* gallium-arsenic-sulfur glass (15 at.% Ga, 40 at.% As and 45 at.% S): HSE (remark: a learned potential made the glass) calculated E_g (without band tails) 2.27 eV
* Si22Sr10.2Ca8.5O52.8N6.5 glass: r²SCAN+rVV10 (remark: a learned potential made the glass) volumetric mass density 3.311 g/cm³, tensile modulus 82.0 GPa, average cation coordination 5.23, mean bond length 2.160 Å, formation energy -2.98 eV per atom
* Si10.7Ga9.3Zn8.9W6.8O64.4 glass: r²SCAN+rVV10 (remark: a learned potential made the glass) volumetric mass density 4.490 g/cm³, tensile modulus 61.2 GPa, average cation coordination 4.35, mean bond length 1.817 Å, formation energy -2.28 eV per atom
* amorphous Si90Mg10 oxynitride with 15% N: r²SCAN with HSE06's shift (remark: a learned potential made the glass) calculated Tauc gap 5.86 eV, refractive index n at λ = 633 nm 1.563
* tantala glass: r²SCAN (remark: a learned potential made the glass) static dielectric constant 22.4
* SiC2.2N0.8 glass (3.084 g/cm3): r²SCAN+rVV10 (remark: a learned potential made the glass) tensile modulus 342 GPa, average coordination number 3.52, mean bond length 1.665 Å, formation energy 0.0200 eV per atom, calculated pressure 9.8 GPa
* Si20.8K10.4Na6.2Ge4.2O58.3 glass: r²SCAN (remark: a learned potential made the glass) static dielectric constant 6.05
* cobalt-iron-boron-phosphorus glass (62 at.% Co, 15 at.% Fe, 13 at.% B and 10 at.% P): r²SCAN (remark: a learned potential made the glass) volumetric mass density 7.920 g/cm³, average coordination number 12.0, mean bond length 2.441 Å, formation energy -0.0531 eV per atom
* SiC:H glass (20 at.% Si, 35 at.% C and 45 at.% H, 2.298 g/cm3): r²SCAN+rVV10 (remark: a learned potential made the glass) tensile modulus 170 GPa, mean bond length 1.814 Å, formation energy 0.0137 eV per atom, calculated pressure 12 GPa
* silicon-arsenic-selenium glass (48 at.% Si, 22 at.% As and 30 at.% Se): r²SCAN with HSE06's shift (remark: a learned potential made the glass) refractive index n at λ = 1550 nm 2.921
* amorphous Sb31Ge7S50Se12: r²SCAN (remark: a learned potential made the glass) static dielectric constant 15.4
* amorphous In76Hf24 oxide: r²SCAN+rVV10 (remark: a learned potential made the glass) volumetric mass density 7.543 g/cm³, tensile modulus 112 GPa, average cation coordination 5.84, mean bond length 2.148 Å, formation energy -2.30 eV per atom
* Sn22.7In12.8O64.5 glass: r²SCAN (remark: a learned potential made the glass) static dielectric constant 14.8
* Hf19.2Al9Lu8O63.8 glass: r²SCAN with HSE06's shift (remark: a learned potential made the glass) calculated Tauc gap 5.54 eV, refractive index n at λ = 633 nm 1.981
* amorphous Fe64B25Ta11: r²SCAN (remark: a learned potential made the glass) volumetric mass density 8.968 g/cm³, average coordination number 12.2, mean bond length 2.496 Å, formation energy -0.0264 eV per atom
* amorphous Si oxynitride with 28% N: r²SCAN with HSE06's shift (remark: a learned potential made the glass) calculated Tauc gap 5.53 eV, refractive index n at λ = 633 nm 1.642
* germanium-antimony-selenium glass (8 at.% Ge, 35 at.% Sb and 57 at.% Se): r²SCAN+rVV10 (remark: a learned potential made the glass) volumetric mass density 5.105 g/cm³, tensile modulus 20.4 GPa, average coordination number 2.58, mean bond length 2.602 Å, formation energy -0.169 eV per atom
* Si25.4Ca7.5B4.5O57.6N5 glass: r²SCAN+rVV10 (remark: a learned potential made the glass) volumetric mass density 2.476 g/cm³, tensile modulus 68.0 GPa, average cation coordination 4.24, mean bond length 1.822 Å, formation energy -2.83 eV per atom
* amorphous Si54.5Al40.5Ti5 oxide: r²SCAN (remark: a learned potential made the glass) formation energy -2.976 eV per atom
* Si33.8B5.1Al3.4O12.7N45 glass: r²SCAN (remark: a learned potential made the glass) static dielectric constant 7.92
* amorphous Zn55Sn45 oxide: r²SCAN with HSE06's shift (remark: a learned potential made the glass) refractive index n at λ = 633 nm 2.077
* amorphous Si57Al30Y13 oxynitride with 50% N: r²SCAN+rVV10 (remark: a learned potential made the glass) volumetric mass density 3.338 g/cm³, tensile modulus 169 GPa, average cation coordination 4.40, mean bond length 1.875 Å, formation energy -2.17 eV per atom
* amorphous Ga69Zn19In12 oxide: r²SCAN with HSE06's shift (remark: a learned potential made the glass) refractive index n at λ = 633 nm 1.948
* La16.3Si13.9Al9.5O48.3N12.1 glass: r²SCAN (remark: a learned potential made the glass) formation energy -2.915 eV per atom